compound & space group & method & shear elastic modulus [GPa] & E-modulus [GPa] \\
\hline
tetragonal Ge4 Ir4 K1 Sr1 & P4/mmm & r²SCAN & 53 & 122 \\